CdMg<sub>3</sub>Se<sub>2</sub>S<sub>2</sub> (No. 8), 1/1 SL
functional: r2SCAN
density: 3.379 g/cm³
mean distance to the nearest neighbour: 2.489 Å
lattice constant a: 15.21 Å
lattice constant b: 4.154 Å
lattice constant c: 7.188 Å
β of the conventional cell: 118.2 °

In<sub>3</sub>GaTeSeS<sub>2</sub> (No. 156), 1/1 SL
functional: PET-OMat-S+D3(BJ) (machine-learned potential)
shear modulus (Hill average): 16.09 GPa
Young's modulus (Hill average): 40.82 GPa
elastic constant C11: 70.74 GPa
elastic constant C12: 23.59 GPa
elastic constant C13: 12.95 GPa
elastic constant C33: 38.85 GPa